Computed values

Calculations on Y<sub>2</sub>GaTe (P6<sub>3</sub>/mmc) with PBEsol yield a cell volume per atom of 27.0 Å^3/atom.

Calculations on the (221) A15 W<sub>3</sub>Si surface with r2SCAN yield a vacuum work function of 4.30 eV.

With r²SCAN+rVV10, we obtain for YCu<sub>2</sub>ScTe<sub>4</sub> (P2/m) a formation energy from the elements of -0.97 eV per atom.

Calculations on Y<sub>2</sub>HfN<sub>3</sub> (Immm) with r2SCAN yield a bulk modulus of 203 GPa.

Calculations on body-centered cubic Ag<sub>3</sub>PO<sub>4</sub> with DD-r²SCANH with spin-orbit coupling yield a computed band gap of 2.75 eV.

With r2SCAN, we obtain for Mn<sub>2</sub>Fe<sub>3</sub>Al<sub>4</sub> (P-3m1) a largest local moment of 3.30 μ_B, a magnetization of 1.34 T, a Fermi-level spin polarization magnitude of 30 % and a min(E<sub>non</sub>-FM) − E<sub>FM</sub> of 72 meV per magnetic atom.

With B3LYP, we obtain for LiCu<sub>7</sub>P<sub>8</sub>N<sub>16</sub> (I-4) a cell volume per atom of 9.8 Å^3/atom.

With r2SCAN, we obtain for MnHf<sub>14</sub>ZrO<sub>32</sub> (P1) a bulk modulus of 217 GPa.

With r²SCAN+rVV10, we obtain for Hg<sub>2</sub>CdO<sub>2</sub>(SO<sub>4</sub>) (P-1) a shear modulus of 16 GPa and an E-modulus of 45 GPa.

With r2SCAN, we obtain for RbCu<sub>4</sub>Se<sub>3</sub> (P4/mmm) a D<sub>calc</sub> of 5.92 g/cm^3, a formation energy ΔE<sub>cp</sub> relative to the most competing phases of 12 meV/atom and a N(E<sub>F</sub>) of 0.39 per eV per atom.

Calculations on Sc4SnS2 (Cmcm) with r²SCAN+rVV10 yield a cell volume per atom of 20.3 Å^3/atom.

With r²SCAN+rVV10, we obtain for Al<sub>3</sub>AsTe<sub>3</sub> (Cm) a net spin moment of 0.00 μB per atom.